| Formula | Symmetry | Case | Theory | Lowest two-atom swap energy from a machine-learned potential (MLIP-relaxed cells, no DFT relaxation) [eV] | E(lowest other ordering) − E(crystal) from an ML potential (ML-relaxed cells without DFT relaxation, smallest cells only unless clearly negative in another) [meV/atom] |
|---|---|---|---|---|---|
| YMnSn2 | No. 55 | pair: Mn Sn | a learned potential | 1.55 | 31 |
| ZnBeTe2 | No. 122 | pair: Be Zn | a learned potential | 0.15 | 7 |